Task: estimate the TASK result for interstitial H near the SiO2/GaN(1-100) interface (0.1 Å into the amorphous SiO2 from interface 1, bonded to 1 O at charge +1, bonded to 1 Si at charge -1) (remark: one site in one model; its depth differs with its charge; the same calculation in HSE06 missed its lab check).
Answer: defect transition level (+1/-1) above EV of GaN 2.45 eV

Task: estimate the TASK result for the C_N defect near the Al2O3-on-GaN(0001) interface (1.5 Å into the GaN from interface 1, the Ga face, (0001), of GaN against Al2O3) (remark: one site in one model; one charge is only metastable; the same calculation in HSE06 missed its lab check).
Answer: defect transition level (+1/0) above EV of GaN -0.90 eV

Task: estimate the HSE06 result for a Ga dangling bond with three N back-bonds plus an added H atom near the interface between Si3N4 and the polar faces of GaN (0.6 Å into the GaN from interface 1, the Ga face, (0001), of GaN against Si3N4) (remark: one site in one model; a metastable level; a lower structure may be missing; the passivant doesn't stay bonded at the defect; a form with H as a separate proton is probably lower; the defect moves or rebonds away from this site; this method missed its lab check).
Answer: defect transition level (-1/-2) above EV of GaN 1.20 eV

Q: What does r2SCAN give for an O vacancy near the interface of Al2SiO5 on GaN(0001) (2.5 Å into the amorphous Al2SiO5 from interface 2, the N face, (000-1), of GaN against Al2SiO5, at a site bonded to 1 Al + 1 Si) (remark: one site in one model; a metastable level in HSE06; a nearby site is lower; a lower state of another sort isn't counted; not converged with the cell's size; a lower structure may be missing; the same calculation in HSE06 missed its lab check)?
A: The defect transition level (+2/+1) above EV of GaN is 1.71 eV.